Calculated properties

r2SCAN+rVV10 with HSE06 band edges gives an YSF (0001)/BaZnO₂ (101̄0) heterostructure a valence band step from BaZnO₂ to YSF of 0.300 eV and a conduction band step from BaZnO₂ to YSF of -0.147 eV.